| compound | case | method | remark | nuclear quadrupole coupling constant C_Q of ⁶⁷Zn [MHz] | asymmetry parameter η of the electric field gradient tensor |
|---|---|---|---|---|---|
| glassy InGaZnO4 | Zn atom (bonded to 4 O and 1 H; to 4 O without the defect; 2.12 Å from the defect) at interstitial H (charge -1; as H on metal; nearest metals In at 1.9 Å, Zn at 2.1 Å, Ga at 2.1 Å, Zn at 2.3 Å and In at 3.1 Å) | r2SCAN meta-GGA | such values missed their lab check; a learned potential made the glass; usually not the lowest form at this charge | 19.6 | 0.78 |